Task: estimate the RPBE on r2SCAN geometries result for vacancy-mediated migration of Ta in molybdenum monocarbide (space group P6̄m2) (Mo sublattice, paired with V_Mo, rich limits at the elemental references or the onset of spontaneous vacancy formation, other compounds not considered) (remark: the same calculation in r2SCAN missed its lab check; diffusion in real samples may be far faster).
Answer: activation energy of diffusion with equilibrium vacancies, Mo-rich 8.34 eV and activation energy of diffusion with equilibrium vacancies, C-rich 7.98 eV

Task: estimate the RPBE on r2SCAN geometries result for Cu migration by the vacancy mechanism in AuAl2 (space group Fm-3m) (on Al's site, paired with a vacancy of Al, rich limits set by the pure elements or spontaneous vacancies, ignoring other compounds) (remark: the same calculation in r2SCAN missed its lab check; an upper bound; diffusion in real samples may be far faster).
Answer: activation energy of diffusion with equilibrium vacancies, Au-rich 1.69 eV and activation energy of diffusion with equilibrium vacancies, Al-rich 2.32 eV

Q: What does optB86b-vdW on r2SCAN geometries give for vacancy-mediated migration of K in cobalt disilicide (space group Fm3̄m) (Si sublattice, paired with V_Si, rich limits at the elemental references or the onset of spontaneous vacancy formation, other compounds not considered) (remark: the same calculation in r2SCAN missed its lab check; an upper bound; diffusion in real samples may be far faster)?
A: The activation energy of diffusion with equilibrium vacancies, Co-rich is 1.19 eV and the activation energy of diffusion with equilibrium vacancies, Si-rich is 1.86 eV.

Q: What does optB86b-vdW on r2SCAN geometries give for vacancy-mediated migration of Cr in iridium monosilicide (space group Pnma) (substitutional on the Ir site, paired with an Ir vacancy, b < a < c setting, chemical potentials limited by the elemental phases or spontaneous vacancy formation, competing compounds neglected) (remark: the same calculation in r2SCAN missed its lab check; diffusion in real samples may be far faster)?
A: The activation energy of diffusion with equilibrium vacancies, Ir-rich is 4.38 eV and the activation energy of diffusion with equilibrium vacancies, Si-rich is 3.08 eV.

Q: What does r²SCAN give for vacancy-mediated migration of K in rhodium (space group Fm3̄m) (substitutional on the Rh site, paired with V_Rh) (remark: this method missed its lab check on differences between solutes)?
A: The diffusion activation energy at the equilibrium vacancy concentration is 2.88 eV and the Ea for diffusion at constant cv is 1.04 eV.

Q: What does RPBE on r2SCAN geometries give for Ga migration by the vacancy mechanism in VN (space group P-6m2) (on V's site, paired with a vacancy of V, rich limits set by the pure elements or spontaneous vacancies, ignoring other compounds) (remark: the same calculation in r2SCAN missed its lab check; a structure wasn't relaxed in its final electronic state; diffusion in real samples may be far faster)?
A: The activation energy of diffusion with equilibrium vacancies, V-rich is 5.99 eV and the activation energy of diffusion with equilibrium vacancies, N-rich is 4.04 eV.

Task: estimate the RPBE on r2SCAN geometries result for Nb migration by the vacancy mechanism in NbSi2 (space group P6222) (self-diffusion, rich limits set by the pure elements or spontaneous vacancies, ignoring other compounds) (remark: the same calculation in r2SCAN missed its lab check; an upper bound; diffusion in real samples may be far faster).
Answer: activation energy of diffusion with equilibrium vacancies, Nb-rich 8.08 eV and activation energy of diffusion with equilibrium vacancies, Si-rich 6.50 eV

Q: What does optB86b-vdW on r2SCAN geometries give for vacancy-mediated migration of Cd in tantalum nitride (space group P6̄2m) (Ta sublattice, paired with V_Ta, rich limits at the elemental references or the onset of spontaneous vacancy formation, other compounds not considered) (remark: the same calculation in r2SCAN missed its lab check; may not be converged with the cell's size; diffusion in real samples may be far faster)?
A: The activation energy of diffusion with equilibrium vacancies, Ta-rich is 7.32 eV and the activation energy of diffusion with equilibrium vacancies, N-rich is 4.64 eV.

Q: What does PBEsol on r2SCAN geometries give for vacancy-mediated migration of Pt in osmium (space group P6₃/mmc) (substitutional on the Os site, paired with V_Os) (remark: the same calculation in r2SCAN missed its lab check on differences between solutes)?
A: The diffusion activation energy at the equilibrium vacancy concentration is 6.36 eV and the Ea for diffusion at constant cv is 2.88 eV.

Q: What does r²SCAN give for vacancy-mediated migration of Co in molybdenum disilicide (space group I4/mmm) (Si sublattice, paired with V_Si, rich limits at the elemental references or the onset of spontaneous vacancy formation, other compounds not considered) (remark: this method missed its lab check; may not be converged with the cell's size; an upper bound; diffusion in real samples may be far faster)?
A: The activation energy of diffusion with equilibrium vacancies, Mo-rich is 2.43 eV and the activation energy of diffusion with equilibrium vacancies, Si-rich is 3.13 eV.

Q: What does PBEsol on r2SCAN geometries give for La migration by the vacancy mechanism in Ni2Si (space group Pnma) (on Ni's site, paired with a vacancy of Ni, axes b < a < c, rich limits set by the pure elements or spontaneous vacancies, ignoring other compounds) (remark: the same calculation in r2SCAN missed its lab check; the whole cell distorts, so it may depend on the cell's size; diffusion in real samples may be far faster)?
A: The activation energy of diffusion with equilibrium vacancies, Ni-rich is 2.10 eV and the activation energy of diffusion with equilibrium vacancies, Si-rich is 1.17 eV.

Q: What does r²SCAN give for Bi migration by the vacancy mechanism in NiAl (space group Pm-3m) (on Al's site, paired with a vacancy of Al, rich limits set by the pure elements or spontaneous vacancies, ignoring other compounds) (remark: this method missed its lab check; an upper bound; diffusion in real samples may be far faster)?
A: The activation energy of diffusion with equilibrium vacancies, Ni-rich is 2.54 eV and the activation energy of diffusion with equilibrium vacancies, Al-rich is 3.60 eV.

Task: estimate the RPBE on r2SCAN geometries result for vacancy-mediated migration of Ni in ruthenium monosilicide (space group Pm3̄m) (Si sublattice, paired with V_Si, rich limits at the elemental references or the onset of spontaneous vacancy formation, other compounds not considered) (remark: the same calculation in r2SCAN missed its lab check; may not be converged with the cell's size; diffusion in real samples may be far faster).
Answer: activation energy of diffusion with equilibrium vacancies, Ru-rich 2.75 eV and activation energy of diffusion with equilibrium vacancies, Si-rich 3.22 eV

Task: estimate the r²SCAN result for Ni migration by the vacancy mechanism in Ni3Si (space group Pm-3m) (self-diffusion, rich limits set by the pure elements or spontaneous vacancies, ignoring other compounds) (remark: this method missed its lab check; an upper bound; diffusion in real samples may be far faster).
Answer: activation energy of diffusion with equilibrium vacancies, Ni-rich 2.67 eV and activation energy of diffusion with equilibrium vacancies, Si-rich 2.09 eV

Q: What does optB86b-vdW on r2SCAN geometries give for vacancy-mediated migration of W in trimolybdenum silicide (space group Pm3̄n) (Mo sublattice, paired with V_Mo, rich limits at the elemental references or the onset of spontaneous vacancy formation, other compounds not considered) (remark: the same calculation in r2SCAN missed its lab check; an upper bound; diffusion in real samples may be far faster)?
A: The activation energy of diffusion with equilibrium vacancies, Mo-rich is 5.20 eV and the activation energy of diffusion with equilibrium vacancies, Si-rich is 4.79 eV.

Task: estimate the RPBE on r2SCAN geometries result for vacancy-mediated migration of Os in palladium silicide (space group P6̄2m) (Pd sublattice, paired with V_Pd, rich limits at the elemental references or the onset of spontaneous vacancy formation, other compounds not considered) (remark: the same calculation in r2SCAN missed its lab check; diffusion in real samples may be far faster).
Answer: activation energy of diffusion with equilibrium vacancies, Pd-rich 2.74 eV and activation energy of diffusion with equilibrium vacancies, Si-rich 1.75 eV